Calculated properties

Crystal & Symmetry & System & Theory & Remark & Highest phonon wavenumber at q = 0 (without LO–TO splitting) [cm^-1] \\
\hline
Al3 Cu1 Ni2 & P3̄m1, trigonal & in the Pd₂CuAl₃ lattice & MACE-MPA-0 (machine-learned potential) & without LO-TO splitting & 240 \\
ordered NbW₀.₅Mo₀.₅ & F4̄3m, cubic & - & r2SCAN meta-GGA & without LO-TO splitting & 255 \\